Simulation summary

Crystal, System, Theory, Remark, Result
the first transition state in the aqueous cleavage of the Si-C bond of Si(CH2SiH3)F2-CH2SiH3 (a cluster model of SiC or SiCO) by OH⁻, "3 further explicit waters, etchant at 1 mol/L, associative path; at this point: Si-O forms and H transfer", ωB97M-V/SMD//B3LYP-D4, -, Si-C Wiberg bond order (bond to the leaving group) 0.81; IAO atomic charge at the Si centre 1.78 e; IAO charge on the leaving C -1.11 e; Wiberg bond order of the Si–O bond being formed 0.17
"AlN(10-10), with one NH2 on each top Al and one H on each top N", "band of the bend of NH bonded to three Al (the 3rd highest in wavenumber of 4 such; one mode per cell) at the reacting site after the step N-H* + SiMe3(NMe2) → N-SiMe3* + HNMe2, 0.9 nm² cell", r²SCAN+rVV10, the product may have lower forms, harmonic wavenumber 934 1/cm; ω_harm (D in place of H) 734 1/cm
gas-phase dissociation GaCl2(OiPr) → GaCl2 + OiPr, -, r²SCAN-D4//ωB97X-D3(BJ), not checked against measurements, bond cleavage energy at 0 K 3.52 eV
"β-phase Ga2O3(010) surface after hydroxylation, with areal densities of 5.8 nm⁻² for terminal OH and 5.8 nm⁻² for bridging OH", "reaction OH* + EtSH → SEt* + H2O (surface group's replacement), lateral cell area of 1.37 nm²", r²SCAN+rVV10, -, "d(H–O) at the TS (bond formed) 1.31 Å; d(Ga–S) at the TS (bond formed) 2.52 Å; R(S-H) in the transition-state geometry, bond broken 1.58 Å; R(Ga-O) in the transition-state geometry, bond broken 2.02 Å; lower bound on the magnitude of the imaginary frequency at the transition state 877 1/cm"
isolated neutral Fe–Os diatomic system, "zero of energy at infinitely separated atoms, lowest electronic state obtained", scalar-relativistic CCSD(T), "not checked against measurements; lacks spin-orbit coupling, which matters here; less sure, as one determinant describes the pair poorly", interaction energy at a separation of 1.4 Å 14.65 eV; interaction energy at a separation of 1.5 Å 8.088 eV; interaction energy at a separation of 1.6 Å 4.295 eV; interaction energy at a separation of 1.8 Å -0.017 eV; interaction energy at a separation of 2 Å -1.199 eV
polar dissociation of an isolated IrF3 molecule to IrF2⁺ and F⁻ by electron impact, -, ωB97M-V//ωB97X-D3(BJ), not checked against measurements, 0 K thermochemical threshold energy 10.36 eV
sublimation 1/2 Ga2(C5H9O2)2(Et)4(s) → GaC9H19O2(g) (C5H9O2 has SMILES [O-]CC1CCCO1), "molecular crystal, P21/c symmetry, primitive-cell Z = 4, hypothetical structure with the Al analogue as template", PBE0-D4//rev-vdW-DF2, the same calculation in rev-vdW-DF2 missed its lab check on differences between like compounds, static-lattice sublimation energy 127.7 kJ/mol; ΔH_sub(298 K) estimated as ΔE_static − 2RT 122.7 kJ/mol
sandwich of non-crystalline SiO2 between molybdenum (110) slabs enriched in oxygen by 1.8 atoms per nm², "model's 3 Mo atoms bonded to eight Mo, one O and one Si in the electrode in a stack", PBEsol on r²SCAN geometries, "atoms' shifts narrowly missed their lab check; one small model of the interface; the stack has a lower, rebuilt form", mean initial-state Mo 3d binding energy shift relative to the electrode-interior average 0.01 eV; lower end of the range of initial-state Mo 3d XPS shifts relative to the mean line within the electrode -0.02 eV; maximum initial-state ΔE_B(Mo 3d) relative to the mean E_B inside the electrode 0.03 eV